DFT results

| Crystal | Case | Theory | Remark | Gibbs free energy barrier at 25 °C (largest rise from the reactants or any preceding minimum) [kJ/mol] |
|---|---|---|---|---|
| aqueous cleavage of the Si-O bond of Si(OH)3-OSi(OH)3 (a cluster model of SiO2) by water (helped by acetic acid) | 3 further explicit waters, etchant at 1 mol/L, an alternative to the lowest path found, associative path | LC-ωPBE-D3(BJ)/SMD//B3LYP-D4 | this method missed its lab check | 84.5 |